{"compound": "otherwise H-passivated Si(110) surface", "system": "reaction SiH2Cl2(g) → SiH2Cl* + Cl* (dissociative adsorption) at two top atoms that surface each other across a trough (bare Si and bare Si), slab model with a 1.25 nm² lateral cell", "method": "transition-state theory on rev-vdW-DF2//r2SCAN+rVV10", "remark": "r2SCAN+rVV10 missed its lab check on barriers; a lower path may exist", "log k (base 10, s⁻¹) referenced to the adsorbed state, T = 800 °C": 10.9}